DFT results

α-cristobalite SiO2(101) with 4.9 NH2 per nm², band of the wag of NH2 bonded to Hf and Si (mixed with the rock of NH2 bonded to Si; Si-N stretch of NH2 bonded to Si; the lower in wavenumber of 2 such; one mode per cell) at the reacting site after the step N-H* + HfCl4 → N-HfCl3* + HCl, 1.6 nm² cell
functional: PBEsol
remark: not checked against measurements; one of several forms of this termination; the product may have lower forms
per-cell infrared absorption intensity for light polarized normal to the surface: 7.8 km/mol

monoclinic zirconium dioxide in P2$_1$/c, defect pair of Cl replacing O and C replacing O, charge 0, spin 1/2, on the O site with 4 Zr at a mean 2.21 Å and the O site with 3 Zr at a mean 2.09 Å, about C1 symmetry, nucleus: O with 3 Zr at 2.04 to 2.18 Å, 4.27 Å from the atom with the most spin
functional: r2SCAN on HSE06 geometries
remark: this charge is never the stable one; the sign means little, as η is near 1
C$_Q$(¹⁷O): 0.37 MHz

MgZnO2 in Pmc21, La on Mg's site, an ordered alloy, in the growth that favours it most, with chemical potentials relative to the elements of -4.26 eV for La and -2.66 eV for Mg
functional: r2SCAN with HSE06 band edges + a hydrogenic model with r2SCAN's band mass
remark: the host itself is unstable; the chemical potentials are unsure; not converged with the cell's size; not checked against measurements
E$_f$(q = 0, E$_F$ = E$_{VBM}$): 1.87 eV

the reaction HCOOH* → HCO* + OH* on Ir(111) precovered with 1.2 (EtCp) per nm², 1.61 nm² cell
functional: rev-vdW-DF2
remark: this method missed its lab check on clean surfaces' barriers; the clean surface's cell may differ in width
TS energy shift, covered minus clean surface, gas-referenced: -0.01 eV